Ba3Sr3Ca8 [C2/m]
functional: DFT (r2SCAN)
elastic tensor component C44: 11.9 GPa
elastic tensor component C55: 12.4 GPa
elastic tensor component C66: 13.5 GPa
elastic tensor component C15: -3.9 GPa
elastic tensor component C25: 0.3 GPa
elastic tensor component C35: 4.8 GPa

ScCuBaS3 [Cmcm, #63]
functional: DFT (r2SCAN)
elastic tensor component C44: 25.0 GPa
elastic tensor component C55: 38.8 GPa
elastic tensor component C66: 48.3 GPa

Mg5BaGe2 [Immm, #71]
functional: DFT (r2SCAN)
elastic tensor component C44: 29.1 GPa
elastic tensor component C55: 45.8 GPa
elastic tensor component C66: 35.0 GPa

Zn3Au4Sc [P4/mmm, #123]
functional: DFT (r2SCAN)
elastic tensor component C11: 181 GPa
elastic tensor component C12: 75.4 GPa
elastic tensor component C13: 118 GPa
elastic tensor component C33: 136 GPa
elastic tensor component C44: 49.2 GPa
elastic tensor component C66: 10.9 GPa

Hf3O3N2 [Cm, #8]
functional: DFT (r2SCAN)
elastic tensor component C46: -0.3 GPa

Ta6S [C2/c, #15]
functional: DFT (r2SCAN)
elastic tensor component C11: 320 GPa
elastic tensor component C12: 166 GPa
elastic tensor component C13: 156 GPa
elastic tensor component C22: 272 GPa
elastic tensor component C23: 137 GPa
elastic tensor component C33: 340 GPa

Ga6MnY [P4/mmm, #123]
functional: DFT (r2SCAN)
elastic tensor component C11: 141 GPa
elastic tensor component C12: 43.1 GPa
elastic tensor component C13: 53.2 GPa
elastic tensor component C33: 139 GPa
elastic tensor component C44: 48.5 GPa
elastic tensor component C66: 50.4 GPa

Ruddlesden-Popper FeSr2O4
functional: r²SCAN+U
elastic tensor component C11: 216 GPa
elastic tensor component C12: 70.4 GPa
elastic tensor component C13: 85.2 GPa
elastic tensor component C33: 226 GPa
elastic tensor component C44: 66.6 GPa
elastic tensor component C66: 83.6 GPa

Pt2NiZnO6 [Cmmm, #65]
functional: r²SCAN+U
elastic tensor component C44: 22.4 GPa
elastic tensor component C55: 64.8 GPa
elastic tensor component C66: 110 GPa

RbSrCl3 [Pnma]
functional: r²SCAN+rVV10
elastic tensor component C11: 42.8 GPa
elastic tensor component C12: 14.3 GPa
elastic tensor component C13: 21.5 GPa
elastic tensor component C22: 38.8 GPa
elastic tensor component C23: 15.3 GPa
elastic tensor component C33: 25.2 GPa

SnCrZnSe4 [Imma, #74]
functional: DFT (r2SCAN)
elastic tensor component C44: 32.8 GPa
elastic tensor component C55: 35.7 GPa
elastic tensor component C66: 15.6 GPa

C6H18Cl2N18NiO4 [P3, #143]
functional: r²SCAN+rVV10
elastic tensor component C15: 0.3 GPa

AuSbSe [Cm, #8]
functional: r²SCAN+rVV10
elastic tensor component C11: 33.2 GPa
elastic tensor component C12: 24.0 GPa
elastic tensor component C13: 27.5 GPa
elastic tensor component C22: 128 GPa
elastic tensor component C23: 51.1 GPa
elastic tensor component C33: 78.4 GPa

TaBa3LiO6 [R-3c, #167]
functional: DFT (r2SCAN)
elastic tensor component C11: 170 GPa
elastic tensor component C12: 86.4 GPa
elastic tensor component C13: 46.4 GPa
elastic tensor component C33: 147 GPa
elastic tensor component C44: 18.7 GPa
elastic tensor component C14: -8.9 GPa

RhY2SbO7 [Imma, #74]
functional: DFT (r2SCAN)
elastic tensor component C11: 328 GPa
elastic tensor component C12: 118 GPa
elastic tensor component C13: 113 GPa
elastic tensor component C22: 364 GPa
elastic tensor component C23: 140 GPa
elastic tensor component C33: 331 GPa

TlGeI3 [Pnma, #62]
functional: r²SCAN+rVV10
elastic tensor component C44: 12.5 GPa
elastic tensor component C55: 11.4 GPa
elastic tensor component C66: 18.2 GPa

Al4Ga3ZnCa2 [P-4m2, #115]
functional: DFT (r2SCAN)
elastic tensor component C11: 96.3 GPa
elastic tensor component C12: 59.2 GPa
elastic tensor component C13: 31.2 GPa
elastic tensor component C33: 152 GPa
elastic tensor component C44: 31.5 GPa
elastic tensor component C66: 33.9 GPa

PdNi3Y2Si4 [P-4m2, #115]
functional: DFT (r2SCAN)
elastic tensor component C11: 248 GPa
elastic tensor component C12: 71.4 GPa
elastic tensor component C13: 116 GPa
elastic tensor component C33: 236 GPa
elastic tensor component C44: 91.5 GPa
elastic tensor component C66: 50.0 GPa

ScZr2InB [P4/mmm]
functional: DFT (r2SCAN)
elastic tensor component C11: 257 GPa
elastic tensor component C12: 38.9 GPa
elastic tensor component C13: 38.0 GPa
elastic tensor component C33: 223 GPa
elastic tensor component C44: 73.1 GPa
elastic tensor component C66: 71.5 GPa

Au2IrMg8 [C2/m, #12]
functional: DFT (r2SCAN)
elastic tensor component C44: 40.1 GPa
elastic tensor component C55: 17.9 GPa
elastic tensor component C66: 30.9 GPa
elastic tensor component C15: -8.0 GPa
elastic tensor component C25: -1.2 GPa
elastic tensor component C35: 7.1 GPa

GaZn2Sr4 [R-3m, #166]
functional: DFT (r2SCAN)
elastic tensor component C11: 43.7 GPa
elastic tensor component C12: 15.4 GPa
elastic tensor component C13: 10.6 GPa
elastic tensor component C33: 40.4 GPa
elastic tensor component C44: 14.5 GPa
elastic tensor component C14: 0.8 GPa

HfPdBa2O6 [Fm-3m, #225]
functional: DFT (r2SCAN)
elastic tensor component C11: 334 GPa
elastic tensor component C12: 85.1 GPa
elastic tensor component C44: 92.0 GPa

HgSrAs2O7 [P-1, #2]
functional: DFT (r2SCAN)
elastic tensor component C44: 27.3 GPa
elastic tensor component C55: 17.9 GPa
elastic tensor component C66: 20.6 GPa
elastic tensor component C14: -1.9 GPa
elastic tensor component C15: -5.6 GPa
elastic tensor component C16: -0.6 GPa

AuPtHf2 [P21/m, #11]
functional: DFT (r2SCAN)
elastic tensor component C11: 279 GPa
elastic tensor component C12: 135 GPa
elastic tensor component C13: 117 GPa
elastic tensor component C22: 269 GPa
elastic tensor component C23: 163 GPa
elastic tensor component C33: 201 GPa

Ru2ZnP [Cmcm]
functional: DFT (r2SCAN)
elastic tensor component C11: 293 GPa
elastic tensor component C12: 157 GPa
elastic tensor component C13: 148 GPa
elastic tensor component C22: 269 GPa
elastic tensor component C23: 163 GPa
elastic tensor component C33: 381 GPa

C6H6CdCl2N4 [P21/c, #14]
functional: r²SCAN+rVV10
elastic tensor component C44: 4.2 GPa
elastic tensor component C55: 7.2 GPa
elastic tensor component C66: 2.0 GPa
elastic tensor component C15: 3.3 GPa
elastic tensor component C25: 0.8 GPa
elastic tensor component C35: -0.4 GPa

C8H20N6O4S2 [P-1, #2]
functional: r²SCAN+rVV10
elastic tensor component C11: 30.9 GPa
elastic tensor component C12: 13.8 GPa
elastic tensor component C13: 8.1 GPa
elastic tensor component C22: 43.0 GPa
elastic tensor component C23: 14.7 GPa
elastic tensor component C33: 30.9 GPa

La6P5Te [C2/m, #12]
functional: r²SCAN+rVV10
elastic tensor component C44: 60.0 GPa
elastic tensor component C55: 60.3 GPa
elastic tensor component C66: 46.1 GPa
elastic tensor component C15: -19.7 GPa
elastic tensor component C25: 20.3 GPa
elastic tensor component C35: 0.0 GPa

FeMn3 [Pmm2, #25]
functional: DFT (r2SCAN)
elastic tensor component C11: 237 GPa
elastic tensor component C12: 13.8 GPa
elastic tensor component C13: 37.9 GPa
elastic tensor component C22: 221 GPa
elastic tensor component C23: 46.6 GPa
elastic tensor component C33: 159 GPa

AlSnSe2 [I4/mcm]
functional: r²SCAN+rVV10
elastic tensor component C11: 68.5 GPa
elastic tensor component C12: 35.0 GPa
elastic tensor component C13: 14.2 GPa
elastic tensor component C33: 95.9 GPa
elastic tensor component C44: 14.5 GPa
elastic tensor component C66: 4.6 GPa

Pb2K6O5 [P-1, #2]
functional: DFT (r2SCAN)
elastic tensor component C11: 38.3 GPa
elastic tensor component C12: 15.9 GPa
elastic tensor component C13: 17.4 GPa
elastic tensor component C22: 44.0 GPa
elastic tensor component C23: 18.5 GPa
elastic tensor component C33: 47.7 GPa

C3H8N10O4 [P-1, #2]
functional: r²SCAN+rVV10
elastic tensor component C24: -3.1 GPa
elastic tensor component C25: 1.9 GPa
elastic tensor component C26: -4.1 GPa
elastic tensor component C34: -10.2 GPa
elastic tensor component C35: 5.6 GPa
elastic tensor component C36: -3.9 GPa